SC16 GaAs; r2SCAN; compression modulus: 68 GPa; vs experimental value: GaAs (F-43m): bulk modulus = 74.8 GPa (single crystal, 300 K, from single-crystal elastic constants)
LiRh3O6 (#62); r2SCAN; compression modulus: 163 GPa
Hf7Ir2N6 (#166); r2SCAN; compression modulus: 252 GPa
GdFe15InSi15O48 (#1); r2SCAN+U; compression modulus: 81 GPa
KAlO2 (#166); r2SCAN; compression modulus: 138 GPa
Tc4GeAs6Te (#6); LDA; compression modulus: 153 GPa
BaYB12 (#123); r2SCAN+rVV10; compression modulus: 168 GPa
TiGe2O6 (#60); r2SCAN; compression modulus: 252 GPa